Computed values

compound & space group & case & method & result \\
\hline
CuB2I8 & P-3m1 & - & PBE+D3(BJ) & volume 34 Å³/atom \\
hexagonal CoRh & P-6m2, no. 187 & -1.2% equibiaxial strain in (10-10) & GGA-PBEsol & c 4.088 Å; ρ_calc 11.10 g cm⁻³; avg. NN distance r_NN 2.541 Å; minimum first-shell distance around Rh 2.541 Å; longest center-to-vertex distance in the Rh coordination polyhedron 2.629 Å; out-of-plane strain normal to (10-10) 0.879 % \\